We ran DFT-PBEsol on AgCu₈ (C2/m) and found that its total energy with respect to the P-31m structure is -5.44 meV/atom.
We ran HISS on Cr₂N (I4₁/amd) (remark: doubtful: it includes the strain energy of another functional's geometry) and found that its total energy with respect to the P-31m structure is 82.82 meV/atom.